{"compound": "interstitial N at the coincidence interface of B20 CoSi(001) with two sheets of graphene", "system": "most stable interstitial site, one solute atom per 0.77 nm², matched at 4:15 surface cells, rotated by 15°, graphene strained by 0.8% and -3%", "method": "r²SCAN+rVV10", "remark": "not checked against measurements; an idealized interface, with no sites tried inside the graphene; r2SCAN probably overstates its magnetism; may not be fully relaxed; the host has moments that may be an artifact; the interface was relaxed in a higher electronic state", "E_seg relative to a bulk CoSi interstitial site (negative = bound) [eV]": -3.04}